crystal  symmetry  system  theory  remark  result
bare p(2x2) Si(100) slab with buckled Si–Si dimers  -  band of the rock of CH3 bonded to N (mixed with the bend of CH bonded to two C and Hf; antisymmetric N-C stretch of CH3 bonded to N; the 2nd highest in wavenumber of 3 such; 8 modes per cell) at the reacting site after the step HfCp(NMe2)3 → Hf(C5H5)(NMe2)2* + NMe2*, 1.2 nm² cell  r2SCAN+rVV10  not checked against measurements; the product may have lower forms  IR intensity per cell with the field normal to the surface 4.2 km/mol
wurtzite AlN  P63mc  Ga on Al's site next to S on N's site, in its lowest form at each charge  HSE06 hybrid DFT  not checked against measurements  lowest eigenvalue of the elastic dipole tensor in charge state 0 (positive for lattice expansion) 20.2 eV; intermediate principal elastic dipole component, charge 0 (sign convention: positive = expansive) 21.0 eV; maximum eigenvalue of the elastic dipole tensor Pij for q = 0 (positive = expansive) 24.0 eV
amorphous multicomponent oxide with In, Ga and Zn cations in a mole ratio of 3:1:1  -  In atom (bonded to 4 O at 2.02 to 2.12 Å), defect-free, quenched sample 7  LAK on r2SCAN geometries  such values missed their lab check, which had only other elements; a learned potential made the glass  C_Q(¹¹⁵In) -250 MHz
clean Ru(0001)  -  band of the in-plane vibration of H bonded to three Ru (the higher in wavenumber of 2 such; one mode per cell) at the reacting site after the step N2H4 → NHNH2* + H* (N2H4 dissociates at a bond to H), 1.0 nm² cell  rev-vdW-DF2  not checked against measurements; the product may have lower forms  IR intensity per cell with the field normal to the surface 0.0 km/mol
HfO2  Pca2_1  Zr–Si complex (Zr_Hf–Si_Hf), charge -1, spin 1/2, about C1 symmetry, nucleus: O with 1 Zr at 2.08 Å and 2 Hf at 2.08 to 2.19 Å, 2.56 Å from the atom with the most spin  HSE06 hybrid DFT  the electron may be partly the host's own  integrated p spin density inside the atomic PAW sphere 0.014 electrons
α-cristobalite SiO2(101) with 4.9 single silanols per nm²  -  reaction O-GaMe2* + MeNH2 → O-GaMe(NHMe)* + CH4 (co-reactant's ligand exchange; following O-H* + GaMe3 → O-GaMe2* + CH4; the grafted Ga is bonded to one O and one OH of the surface), 1.63 nm² cell  rev-vdW-DF2//r2SCAN+rVV10  r2SCAN+rVV10 missed its lab check on barriers  reaction barrier with respect to the adsorbed initial state 1.27 eV; transition-state energy relative to the separated reactants 0.13 eV; reverse energy barrier from the product state before desorption 0.57 eV
intermediate 2 for HF2⁻/NH4⁺ cleavage of the Si–Ge bond in Si(GeH3)2(OH)–GeH3, a cluster model of SiGe, in water  -  3 further explicit waters, etchant at 1 mol/L, its parts already together, associative path; at this point: with the bond broken and a new group on the center  ωB97M-V/SMD//B3LYP-D4  -  net atomic charge of the silicon centre from intrinsic atomic orbitals 1.17 e; IAO charge q(Ge) of the leaving atom -0.35 e; Si–F Wiberg index for the newly created bond 0.59
A-La2O3  -  vacancy–N complex (V_La–N_O), charge -3, spin 1/2, on the O site with 6 La at a mean 2.73 Å, about C1 symmetry  DD-PBE0 on HSE06 geometries  -  summed spin population Σρ(La) 0.05 electrons; summed spin population Σρ(N) 0.90 electrons; summed spin population Σρ(O) 0.06 electrons
InN(000-1)-(2×2)-In_ad, clean surface  -  reaction In(CH3)3(g) → In(CH3)2* + CH3* (dissociative adsorption; In(CH3)2 goes to the N rest atom and CH3 to the In adatom) at an adatom and the nearest rest atom (bare In and bare N), 1.30 nm² cell  r2SCAN+rVV10  this method missed its lab check on barriers; no saddle was found  activation energy from the start of the reaction path 0.00 eV
substitutional defect Si_Se in an unsupported 1T-HfSe2 sheet one monolayer thick  -  -  HSE06 hybrid DFT  not checked against measurements  formation energy when neutral (from diamond-structure Si and solid Se) 4.69 eV
Ag  Fm-3m  B in an interstitial site at the coherent twin boundary with (111) twin plane, relative to its lowest site in the bulk  r2SCAN (VASP)  not checked against measurements  site energy ΔE for 6-fold Ag coordination, 1.2 Å from the central plane of the planar defect -0.061 eV; site energy ΔE for 6-fold Ag coordination, 3.6 Å from the central plane of the planar defect -0.001 eV
β-Si3N4 (0001) surface holding 6.0 F atoms and 6.0 NH species per nm²  -  Al atom (in C4H10Al; bonded to 2 C, and to 2 F of the surface) of reacted AlEt3 (split into C4H10AlF (with F from the slab, on F) and C2H5 (on Si)), coverage 0.67 per nm²  r2SCAN ΔSCF on r2SCAN+rVV10 geometries  not checked against measurements; other products may be lower  shift in Al 2p3/2 binding energy from that of Al bonded to 3 C in triethylaluminium vapour -0.02 eV; initial-state part of the Al 2p3/2 shift (relative to Al bonded to 3 C in gaseous AlEt3) 0.52 eV; final-state (screening) part of the Al 2p3/2 shift (relative to Al bonded to 3 C in gaseous AlEt3) -0.54 eV
diffusion of the pair of substitutional Ge and a vacancy on Si sites along the (114)[1-10] symmetric tilt grain boundary in C11b WSi2  -  -  DFT (PBEsol)  not checked against measurements; may be too low, as the bulk's cell is small  energy of the defect at the boundary minus that of the same defect in bulk WSi2 -2.49 eV
In-for-As substitution near the interface of HfO2 with In-terminated InAs(001)  -  5.0 Å into the InAs from interface 2, the lower cation-terminated (001) face of InAs against HfO2, at a site bonded to 4 In  HSE06 hybrid DFT  one site in one model; one charge is only metastable; this method missed its lab check; includes rebonding  vertical transition level relative to the valence band maximum of InAs, q = 0 → -1 0.85 eV; reorganization energy in the final charge state, q = 0 → -1 0.38 eV; vertical transition level relative to the valence band maximum of InAs, q = -1 → 0 0.21 eV; reorganization energy in the final charge state, q = -1 → 0 0.25 eV; ΔQ between the relaxed geometries of charge states 0 and -1 6.1 amu^½ Å
O vacancy decorated with 2 F near the interface of Al2O3 on an As-terminated In0.5Ga0.5As(001) substrate  -  1.0 Å into the amorphous Al2O3 from interface 1, the upper As-terminated (001) face of In0.5Ga0.5As against Al2O3  r2SCAN meta-GGA  one site in one model; includes a wider rearrangement of the stack; not checked against measurements  binding energy of 2 F relative to free atoms (positive = bound), in charge state 0 before and after 11.45 eV; Eb relative to 2 isolated F atoms (Eb > 0 if bound), EF at the valence band maximum of In0.5Ga0.5As 11.45 eV; binding energy of 2 F atoms with respect to free atoms, positive for bound, Fermi level at the middle of the In0.5Ga0.5As band gap 11.45 eV; Eb relative to 2 isolated F atoms (Eb > 0 if bound), EF at the conduction band minimum of In0.5Ga0.5As 11.45 eV
gaseous ZnMeF  -  name: fluoro(methyl)zinc  binary-encounter-Bethe (BEB) theory on G0W0 levels//ωB97X-D3(BJ)  not checked against measurements  total electron impact ionisation cross-section at 100 eV 7.29 Å²; total electron impact ionisation cross-section at 200 eV 6.48 Å²; total electron impact ionisation cross-section at 500 eV 4.34 Å²; total electron impact ionisation cross-section at 1000 eV 2.82 Å²
gaseous Cu(nacnac)(NCMe)⁻  -  doublet, anion of: (acetonitrile)(N,N'-dimethyl-2,4-pentanediiminato)copper  ωB97X-D3(BJ)  the ion is at best metastable  distance from the Cu centre to the nearest ligand N atom 2.017 Å; maximum centre-to-ligand Cu–N distance 2.759 Å; minimum bond angle θ(N–Cu–N) 95 °; largest N–Cu–N bond angle 161 °
interstitial H in amorphous In-Mg oxide (In:Mg = 5:1)  -  Fermi level at the conduction band minimum, against ½H2  HSE06 hybrid DFT  a learned potential made the glass; not checked against measurements; some of its traps are shallow in r2SCAN, and may ionise in a larger cell  site-to-site variation (standard deviation) of ΔHf for the defect with charge -1 0.37 eV
gaseous Ti(CH3C(O)O)F3  -  -  ωB97X-D3(BJ)  -  dipole moment 4.22 D
zinc blende GaP  F-43m  O–Mg complex (O_P–Mg_Ga), charge 0, C3v symmetry, atom: the defect's Mg, with 1 O and 3 P as neighbours  r2SCAN meta-GGA  the cell may be too small  Einstein frequency along the stiffest axis (all other atoms fixed) 291 cm^-1; Einstein wavenumber along the intermediate principal axis (all other atoms fixed) 275 cm^-1; lowest vibrational wavenumber from the single-atom partial Hessian (all other atoms frozen) 275 cm^-1
HfZrO4  P-1  substitutional Ba impurity at the Hf site (Ba_Hf), an ordered alloy  HSE06 hybrid DFT  the host's gap may be too narrow  (0/-2) level relative to the valence band maximum 1.57 eV; (0/-2) level's depth below the conduction band minimum 3.88 eV
ZrO2:Ga (Pca2₁, 6.25% cation-site substitution, 1.56% of O sites vacant for charge balance)  -  (001) film at -2% biaxial strain, one quasi-random Zr30Ga2O63 cell, uniform polarization reversal with oxygen crossing the cation planes, through Pbcm  r2SCAN+rVV10  -  mean anion displacement relative to the cations 0.745 Å; average effective charge carried by an anion during switching -1.96 e
amorphous In-Zn oxide (In:Zn = 1:5)  -  Zn atom (neighbours O at 1.90, 1.93 and 2.01 Å; H at 1.82 Å; nearest metal Zn at 2.85 Å; 1.82 Å from the defect) at an O vacancy holding one H (charge +1; as H on metal; the missing O was bonded to 2 In and 2 Zn; nearest metals Zn at 2.0 Å, In at 2.2 Å, Zn at 2.3 Å, In at 2.4 Å and In at 2.8 Å)  r2SCAN ΔSCF  not checked against measurements; a learned potential made the glass; without the cell's charged background, about 0.2 eV higher per unit of positive charge  zinc 2p core-level binding energy minus its mean value in the film without defects -0.05 eV
hydroxylated α-Al2O3(0001) surface with 15.3 bridging OH groups per nm²  -  intact adsorbed SiH(NMe2)3, coverage 0.73 per nm²  r2SCAN on r2SCAN+rVV10 geometries  -  change in the vacuum energy level from the adsorbate-free to the adsorbate-covered surface 0.41 eV
Mo  Im-3m  Bi_Mo at the 71° mixed 1/2⟨111⟩ dislocation, Burgers vector 1/2⟨111⟩, line along ⟨111⟩, glide plane (110), one defect per 8.1 Å of line  RPBE on PBEsol geometries  the same calculation in r2SCAN missed its lab check in other metals  binding energy to the dislocation (positive = attractive) 1.50 eV
clean Rh(111)  -  band of the twist of NH2 bonded to two Rh (2 modes per cell) at the reacting site after the step N2H4 → NH2* + NH2* (N2H4 dissociates at its N-N bond), 1.0 nm² cell  DFT (PBEsol)  such values missed their lab check in r2SCAN+rVV10; the product may have lower forms  intensity-weighted mean harmonic frequency 643 cm^-1
wurtzite ZnO  -  Mg–Li complex (Mg_Zn–Li_Zn), charge 0, spin 1/2, about Cs symmetry, nucleus: Mg with 4 O at 1.93 to 1.97 Å, part of the defect, 3.28 Å from the atom with the most spin  DD-PBE0 on HSE06 geometries  the isotropic part lacks core polarization  isotropic HFCC of magnesium-25 0.19 MHz; axial component b of the ²⁵Mg hyperfine tensor (A∥ = A_iso + 2b) -0.08 MHz
Mo3Si  Pm-3n  vacancy-mediated migration of Na, on Mo's site, paired with a vacancy of Mo  RPBE on r2SCAN geometries  not checked against measurements; activation energies built on it missed their lab check  activation energy for migration in the [010] direction 3.36 eV; upper bound on the barrier to 3D long-range migration, Em 3.65 eV; peak energy of the highest impurity–vacancy exchange step, measured from the most strongly bound impurity–vacancy pair 3.36 eV
cubic zinc-blende AlN with 12.5% of the cations substituted by Sr and 12.5% by Ti  -  stress-free, one quasi-random Al36Sr6Ti6N48 cell  HSE06 on r2SCAN+rVV10 geometries  not checked against measurements  valence band top measured from that of the wurtzite phase, using anion alignment -0.25 eV; conduction band edge position relative to the wurtzite conduction band edge, aligned at the anions 0.20 eV
zero-bias MIM junction of FE Hf0.5Zr0.5O2(001) (Pca2_1) with Cu(110) on both sides  -  8 cation planes thick, ordered alloy, fcc Cu strained to fit the film, abrupt single-domain model, polarization counted from cubic fluorite  PBEsol with a finer k-mesh on r2SCAN+rVV10 geometries  the same calculation in r2SCAN+rVV10 missed its lab check; includes any change in the interface's bonding  switching-induced shift of the electron injection barrier (P away from minus toward the electrode) -0.44 eV
ZnInGaO4  R3m  substitutional K impurity at the Ga site (K_Ga)  DD-RSH-CAM  -  spectral width of the emission at T = 300 K (e⁻ capture, initial q = 0) 0.64 eV
MgO  Fm-3m  substitutional Hg impurity at the Mg site (Hg_Mg), charge +1, spin 1/2, about D4h symmetry, nucleus: Hg with 6 O at 2.17 to 2.29 Å, part of the defect and with the most spin  DD-PBE0 on HSE06 geometries  -  net spin within the atom's Voronoi cell 0.237 electrons